hexagonal HfCu2 (P6/mmm), +0.75% biaxial strain in the (0001) plane by PET-OMat-S (machine-learned potential) → energy relative to the unstrained structure 0.735 meV per atom, mean in-plane normal stress in the tension-positive convention 1.020 GPa
tetragonal YBiO2I2 (P4mm), +2% biaxial strain in the (001) plane by MACE-MPA-0+D3(BJ) (machine-learned potential) → frequency of the lowest Γ-point optical mode (negative values denote imaginary frequencies) 34.28 cm^-1
triclinic Ag2ZnSiS2TeSe (P1) by DFT (r2SCAN) → hole effective mass m_h* harmonically averaged over directions 0.835 m_0, max. Γ phonon freq. (computed cell) 490.3 cm^-1, alloy formation enthalpy from the C2 parent compounds Ag2ZnSiS2Te2 and Ag2ZnSiS2Se2 3.917 meV per atom
tetragonal TiIrCo2 (P4/mmm) by PET-OMat-S (machine-learned potential) → C44 160.7 GPa, Poisson's ratio ν_H in the Hill approximation 0.264, longitudinal acoustic velocity (polycrystalline average) 5.609 km/s, transverse acoustic velocity v_T in polycrystalline form 3.174 km/s, elastic-constant Debye temperature T_D 452.7 K